Crystal & Space group & Case & Theory & Remark & Result \\
\hline
Ca$_3$Ag$_2$Zn & Cmmm & - & rev-vdW-DF2 & - & DOS near E$_F$ (about ±0.2 eV) 0.784 states/eV per atom \\
Ta2WGe6 & C222 & (001) surface, 6.7 Å film & DFT (PBEsol) & - & DOS near E$_F$ (about ±0.2 eV) 0.818 states/eV per atom \\
mitrofanovite Pt$_3$Te$_4$(11$\bar{2}$0) surface & - & 4.0 Å film & MS-B86bl & - & DOS near E$_F$ (about ±0.2 eV) 0.649 states/eV per atom \\
TaNb$_2$Ge$_2$(100) surface & P4/mbm & 10.2 Å film & WC & - & DOS near E$_F$ (about ±0.2 eV) 0.570 states/eV per atom \\
Pt3Al2 & P63/mmc & (0001) surface, 6.5 Å film & HSE06 hybrid DFT & doubtful & DOS near E$_F$ (about ±0.2 eV) 0.276 states/eV per atom \\
V3Ir & Fm-3m & (110) surface, 10.5 Å film & GAM & - & DOS near E$_F$ (about ±0.2 eV) 1.009 states/eV per atom \\
TaPt(001) surface & Pmma & 10.0 Å film & HSE06 hybrid DFT & - & DOS near E$_F$ (about ±0.2 eV) 0.614 states/eV per atom \\
BaMgAu$_2$Ga & I$\bar{4}$m2 & - & r2SCAN meta-GGA & - & DOS near E$_F$ (about ±0.2 eV) 0.493 states/eV per atom \\
Pd$_2$In(110) surface & C2/m & 11.1 Å film & BLYP & - & DOS near E$_F$ (about ±0.2 eV) 0.379 states/eV per atom \\
Ta$_3$W$_4$Mo(110) surface & P4/mmm & 6.8 Å film & HSE06 hybrid DFT & doubtful & DOS near E$_F$ (about ±0.2 eV) 0.707 states/eV per atom \\
PtNiSb$_4$(110) surface & P2/m & 12.6 Å film & WC & - & DOS near E$_F$ (about ±0.2 eV) 0.330 states/eV per atom \\
WRuNi$_2$(100) surface & I4/mmm & 7.3 Å film & WC & - & DOS near E$_F$ (about ±0.2 eV) 1.072 states/eV per atom \\
YCo$_4$Sn$_6$(001) surface & I$\bar{4}$2m & 13.9 Å film & DFT (PBEsol) & - & DOS near E$_F$ (about ±0.2 eV) 0.635 states/eV per atom \\
CrB-type HfAl(110) surface & - & 12.3 Å film & DFT (PBEsol) & - & DOS near E$_F$ (about ±0.2 eV) 0.924 states/eV per atom \\
Hf$_2$Ni$_2$Au(100) surface & P4/mbm & 10.4 Å film & DFT-LDA & - & DOS near E$_F$ (about ±0.2 eV) 0.622 states/eV per atom \\
Ti$_3$MoPt(010) surface & Cmcm & 7.9 Å film & DFT (PBEsol) & - & DOS near E$_F$ (about ±0.2 eV) 1.173 states/eV per atom \\
SrCrF$_6$ & R$\bar{3}$m & - & MS0 & doubtful: the run may have ended in a false, metastable or unconverged electronic or spin state & DOS near E$_F$ (about ±0.2 eV) 0.562 states/eV per atom; spin polarization near the Fermi level 100 % \\
Sr$_2$In$_3$Bi$_2$(110) surface & C2/m & 9.5 Å film & DFT-LDA & - & DOS near E$_F$ (about ±0.2 eV) 0.434 states/eV per atom \\
SrCa$_2$Au$_3$(110) surface & P4/mmm & 10.3 Å film & r2SCAN meta-GGA & - & DOS near E$_F$ (about ±0.2 eV) 0.726 states/eV per atom \\
CrIr(11$\bar{2}$0) surface & P$\bar{6}$m2 & 12.0 Å film & r²SCAN+rVV10 & doubtful: the cells may be in different spin or electronic states, so their differences needn't come from the stated change & DOS near E$_F$ (about ±0.2 eV) 0.968 states/eV per atom \\
Mg$_2$Ir$_2$Al(100) surface & Immm & 7.8 Å film & HSE12s & - & DOS near E$_F$ (about ±0.2 eV) 0.365 states/eV per atom \\
yttrium hexaboride(110) surface & Pm$\bar{3}$m & 14.4 Å film & r2SCAN meta-GGA & - & DOS near E$_F$ (about ±0.2 eV) 0.173 states/eV per atom \\
VMo(110) surface & Pm$\bar{3}$m & 6.4 Å film & r2SCAN meta-GGA & - & DOS near E$_F$ (about ±0.2 eV) 1.188 states/eV per atom \\
YHfNi2Al4 & Amm2 & (010) surface, 10.1 Å film & r2SCAN meta-GGA & - & DOS near E$_F$ (about ±0.2 eV) 0.461 states/eV per atom \\